First-principles data

We ran transition-state theory on rev-vdW-DF2//r²SCAN+rVV10 on the reaction O-H* + HfCl4 → O-HfCl3* + HCl at a full inhibitor layer of butyltrihydroxysilane (bound by Si(nBu)(OH)3 + H* → SiC4H11O2* + H2O; 2.8 per nm²) on amorphous SiO₂ with 4.1 OH/nm² (A = 1.45 nm², P = 10 Pa) (remark: not checked against measurements; one patch of a glass that a learned potential made; the slab has a lower form; with estimated vibrations) and found that its log10 of the net rate per site in s⁻¹, ignoring competing reactions (150 °C) is -2.2, its log10 of the net rate per site in s⁻¹, ignoring competing reactions (250 °C) is 0.2 and its log10 of the net rate per site in s⁻¹, ignoring competing reactions (350 °C) is 0.1.

We ran transition-state theory on optB88-vdW//r²SCAN+rVV10 on the reaction Mo(NtBu)2(NMe2)2 → Mo(NtBu)2(NMe2)* + NMe2* (Mo(NtBu)2(NMe2)2 = bis(tert-butylimido)bis(dimethylamido)molybdenum) at a full inhibitor layer of acetic acid (bound by AcOH → C2H3O2* + ½ H2; 7.4 per nm²) on clean W(110) surface (A = 1.48 nm², P = 10 Pa) (remark: not checked against measurements; from a constrained structure, not a true saddle; the final products' energy is unknown; the inhibitors move aside, over an unknown barrier; with estimated vibrations) and found that its log10 of the net rate per site in s⁻¹, ignoring competing reactions (150 °C) is -85.2, its log10 of the net rate per site in s⁻¹, ignoring competing reactions (250 °C) is -70.2 and its log10 of the net rate per site in s⁻¹, ignoring competing reactions (350 °C) is -60.0.

We ran transition-state theory on rev-vdW-DF2//r²SCAN+rVV10 on the reaction [C2H3O2]* + Mo(MeCp)(CO)2(NO) → [C2H3O2]Mo(MeCp)(CO)(NO)* + CO (Mo(MeCp)(CO)2(NO) = dicarbonyl(methylcyclopentadienyl)(nitrosyl)molybdenum) at a full inhibitor layer of acetic acid (bound by AcOH → C2H3O2* + ½ H2; 5.6 per nm²) on bare TiN(100) slab (A = 1.78 nm², P = 10 Pa) (remark: not checked against measurements; a higher saddle may lie on the way; an unconfirmed saddle; its electronic state is in doubt; other bonds change too; with estimated vibrations) and found that its log10 of the net rate per site in s⁻¹, ignoring competing reactions (150 °C) is -27.4, its log10 of the net rate per site in s⁻¹, ignoring competing reactions (250 °C) is -22.8 and its log10 of the net rate per site in s⁻¹, ignoring competing reactions (350 °C) is -19.7.

We ran transition-state theory on rev-vdW-DF2//r²SCAN+rVV10 on the reaction MoF6 → MoF5* + F* on wurtzite-type CoO(0001) surface with a bridging OH coverage of 5.7 nm⁻² (model of the native oxide of Co) (A = 1.40 nm², P = 10 Pa) (remark: this method missed its lab check on sticking probabilities; a higher saddle may lie on the way; a lower path may exist; a structure isn't fully relaxed; includes a rearrangement of the surface; other bonds change too; the saddle may be that of another motion; this method nearly closes the oxide's gap) and found that its log10 of the net rate per site in s⁻¹, ignoring competing reactions (150 °C) is 1.0, its log10 of the net rate per site in s⁻¹, ignoring competing reactions (250 °C) is 1.1, its log10 of the net rate per site in s⁻¹, ignoring competing reactions (350 °C) is 1.2 and its log10 of the net rate per site in s⁻¹, ignoring competing reactions (450 °C) is 1.2.

We ran transition-state theory on optB88-vdW//r²SCAN+rVV10 on the reaction [C2H5S]* + HfCp(NMe2)3 → NMe2* + [C2H5S]Hf(C5H5)(NMe2)2 (HfCp(NMe2)3 = (cyclopentadienyl)tris(dimethylamido)hafnium) at a full inhibitor layer of ethanethiol (bound by EtSH → C2H5S* + ½ H2; 6.3 per nm²) on clean Ru(0001) surface (A = 1.57 nm², P = 10 Pa) (remark: not checked against measurements; a structure isn't fully relaxed; an inhibitor lifts off the surface, over an unknown barrier; from a constrained structure, not a true saddle; the final products' energy is unknown; with estimated vibrations) and found that its log10 of the net rate per site in s⁻¹, ignoring competing reactions (150 °C) is -58.0, its log10 of the net rate per site in s⁻¹, ignoring competing reactions (250 °C) is -48.2 and its log10 of the net rate per site in s⁻¹, ignoring competing reactions (350 °C) is -41.6.

When the reaction MoO2Cl2 → MoOCl2* + O* at a full inhibitor layer of aniline (bound by aniline → C6H6N* + H*; 4.5 per nm²) on clean (001) surface of C54-type TiSi₂ (A = 1.57 nm², P = 10 Pa) is calculated with transition-state theory on optB88-vdW//r²SCAN+rVV10 (remark: not checked against measurements; from a constrained structure, not a true saddle; the product can fall back, so it assumes a further step that takes 1 s; the slab has a lower form; the top may be a constrained point on the way into the layer; with estimated vibrations), the log10 of the net rate per site in s⁻¹, ignoring competing reactions (250 °C) is -10.2, the log10 of the net rate per site in s⁻¹, ignoring competing reactions (400 °C) is -8.5 and the log10 of the net rate per site in s⁻¹, ignoring competing reactions (550 °C) is -9.4.

When the reaction SiMe2(NMe2)2 → SiC6H18N2(H)* (in which the surface's O-H bond parts, with what it took from the surface in brackets; SiMe2(NMe2)2 = bis(dimethylamino)dimethylsilane) on amorphous MoO3 with 4.1 OH per nm² (a model of molybdenum's native oxide) (1.46 nm² cell, gas at 10 Pa) is calculated with transition-state theory on r²SCAN+rVV10 (remark: this method missed its lab check on sticking probabilities; an electron probably moves on adsorption; no saddle was found; one patch of a glass that a learned potential made; the adsorbed molecule is an ion; the product can fall back, so it assumes a further step that takes 1 s), the log10 of the net rate per site in s⁻¹, ignoring competing reactions (150 °C) is 3.6, the log10 of the net rate per site in s⁻¹, ignoring competing reactions (250 °C) is 0.2, the log10 of the net rate per site in s⁻¹, ignoring competing reactions (350 °C) is -2.2 and the log10 of the net rate per site in s⁻¹, ignoring competing reactions (450 °C) is -3.9.

We ran transition-state theory on rev-vdW-DF2//r²SCAN+rVV10 on the reaction HfCl4 → HfCl3* + Cl* at a full inhibitor layer of aniline (bound by aniline → C6H6N* + ½ H2; 3.9 per nm²), less one molecule per cell, on bare Cu(100) (1.01 nm² cell, gas at 10 Pa) (remark: not checked against measurements; the product can fall back, so it assumes a further step that takes 1 s; with estimated vibrations) and found that its log10 of the net rate per site in s⁻¹, ignoring competing reactions (150 °C) is -5.9, its log10 of the net rate per site in s⁻¹, ignoring competing reactions (250 °C) is -4.6 and its log10 of the net rate per site in s⁻¹, ignoring competing reactions (350 °C) is -4.6.